DFT results

ordered Ga0.25Al0.75P [P-43m], bismuth replacing phosphorus, atomically ordered alloy by DD-RSH-CAM -> luminescence band width at 300 K for capture of an electron by the defect with charge +1 0.32 eV
alpha-quartz GeO2, yttrium replacing germanium by DD-RSH-CAM (remark: this method missed its lab check on levels) -> luminescence band width at 300 K for capture of an electron by the defect with charge 0 0.86 eV
monoclinic HfO2 [P21/c], nitrogen replacing oxygen, at the 4e position, surrounded by 3 hafnium and 1 oxygen atoms averaging 2.19 Å away by HSE06 (remark: not checked against measurements) -> luminescence band width at 300 K for capture of an electron by the defect with charge 0 0.70 eV
2H-AlN, cobalt replacing aluminum by HSE06 (remark: this method missed its lab check on levels) -> luminescence band width at 300 K for capture of an electron by the defect with charge 0 0.59 eV
cubic ZnTe, arsenic replacing zinc by DD-RSH-CAM -> FWHM at 300 K of the luminescence from hole capture by a centre of charge 0 0.46 eV
Si2ON2 [Cmc21], Mo on Si's site by HSE06 -> luminescence band width at 300 K for capture of an electron by the defect with charge +1 0.76 eV
ceria (CeO2), interstitial molybdenum atom by DD-RSH-CAM (remark: a lower state may be missing; a charge may not be stable; this method missed its lab check on levels) -> luminescence band width at 300 K for capture of an electron by the defect with charge +3 0.45 eV
ordered Hf0.5Zr0.5O2 [Cmmm], tantalum replacing zirconium by HSE06 (remark: this method missed its lab check on levels) -> FWHM at 300 K of the luminescence from hole capture by a centre of charge 0 0.76 eV